First-principles data

formula, space group, system, functional, remark, surface formation energy [J m-2]
Si5C3(11-20) surface, P3m1, 7.9 Å film, MS-PBEl, doubtful: it includes the strain energy of another functional's geometry, 1.33
Au3Co2Ti3(10-10) surface, P-62m, 11.8 Å film, EAM (force field), -, 1.51
La2WN4, Fddd, "(001) surface, 13.1 Å film", GGA-PBEsol, -, 0.98
Pt5Ru3(110) surface, P4/mmm, 5.8 Å film, PET-OMat-S (machine-learned potential), -, 2.35
MnMo5Nb6(001) surface, Immm, 6.7 Å film, GGA-PBEsol, -, 2.99
ZnBaSi(11-20) surface, P63/mmc, 4.3 Å film, r²SCAN, -, 0.72
CsVCl6, F-43m, "(110) surface, 10.6 Å film", GGA-PBEsol, -, 0.04
Sn2Pd4La(001) surface, P42/mnm, 6.3 Å film, HSE, doubtful: it includes the strain energy of another functional's geometry, 1.24
CrSrF6(11-20) surface, R-3m, 10.7 Å film, r²SCAN, doubtful: the reference from which the result counts may be unsound, 0.14
InNbHfC(11-20) surface, P-3m1, 8.1 Å film, HSE12s, doubtful: it includes the strain energy of another functional's geometry, 2.39
B5As3Sb2(100) surface, C2, 7.8 Å film, DFT-LDA, doubtful: it includes the strain energy of another functional's geometry, 1.77
La3Zn2Al, P4/mmm, "(110) surface, 5.2 Å film", r2SCAN+SOC, -, 0.85